Computed values

amorphous InGaZnO4, Zn atom (neighbours O at 1.87 and 1.95 Å; H at 1.96 Å; nearest metal Ga at 2.54 Å; 1.85 Å from the defect) at an O vacancy holding one H (charge 0; as H on metal; the missing O was bonded to 1 Ga and 2 Zn; nearest metals Zn at 1.9 Å, Ga at 1.9 Å, Zn at 2.2 Å, Ga at 2.8 Å and Zn at 2.9 Å) by LAK on r2SCAN geometries (remark: a learned potential made the glass; the structure isn't a minimum in HSE06; this form is never the stable one in HSE06) → s-projected atomic spin population (PAW sphere) 0.072 electrons, p-orbital spin population in the atom's PAW sphere 0.074 electrons, d component of the site-projected spin magnetisation (PAW sphere) 0.009 electrons
amorphous oxide of In and Zn in the atomic ratio 1:2, H atom (neighbours Zn at 2.16 Å (which has 5 O); nearest O at 2.24 and 2.46 Å) with the most spin in its sphere at interstitial H (charge 0; as H on metal; nearest metals Zn at 2.2 Å, In at 2.5 Å, In at 2.6 Å, In at 2.9 Å and Zn at 3.0 Å) by LAK on r2SCAN geometries (remark: a learned potential made the glass; the structure isn't a minimum in HSE06; this form is never the stable one in HSE06) → s-projected atomic spin population (PAW sphere) 0.311 electrons